DFT results

| compound | case | functional | remark | result |
|---|---|---|---|---|
| fcc Ir symmetric tilt Σ5 (310)/[001] GB with O solute | one solute per 0.94 nm² of boundary area | r2SCAN | only its sign was checked against measurements | solute-induced change in the work of separation per solute atom in the Rice-Wang model, solute staying where cleavage leaves it (negative = embrittling) -2.62 eV; ΔW_sep (solute at its as-cleaved surface site) -0.45 J/m² |
| HfO₂(1̄11) (monoclinic, hydroxylated, 2.3 terminal OH nm⁻² + 2.3 bridging OH nm⁻²) | Fe atom (in C4FeO4; bonded to 4 C, and to O of the surface) of the adsorbed product of the step Fe(CO)5 → Fe(CO)4* + CO, coverage 0.76 × 10¹⁴ cm⁻² | PBEsol ΔSCF on r²SCAN+rVV10 geometries | not checked against measurements; the product may have lower forms; less sure, as electrons probably drifted into a level that the hole pulls down; less sure for a transition metal in a compound | Fe 2p3/2 chemical shift referenced to the iron atom bonded to 5 C in the free Fe(CO)₅ molecule -1.69 eV |